Computed values

crystal, system, method, remark, "log10(reaction probability per collision from the gas) at 300 °C, site blocking by the layer ignored"
reaction Ru(C6H6)(chd)* → Ru(cyclo[CH2CHCHCHCHCH])(C6H6)* + H* on Ru(10-15) precovered with 5.9 CO per nm², "1.69 nm² cell, chd: 1,3-cyclohexadiene", harmonic transition-state theory on RPBE//rev-vdW-DF2, "any barrier to entering the layer is left out; may be too fast, as any rise to the separated fragments isn't counted", -13.1
the reaction SiH3N(CH3)2* → SiH2N(CH3)2* + H* on Si-terminated tetragonal MoSi2(112) precovered with 5.6 I per nm², 1.24 nm² cell, harmonic transition-state theory on r2SCAN+rVV10//rev-vdW-DF2, "the same calculation in rev-vdW-DF2 missed its lab check on clean surfaces' barriers; the surface itself rearranges; the layer rearranges into a higher form than its reference, and a lower one may exist; the search may have missed a lower arrangement of the layer; any barrier to entering the layer is left out; may be too fast, as any rise to the separated fragments isn't counted", -7.4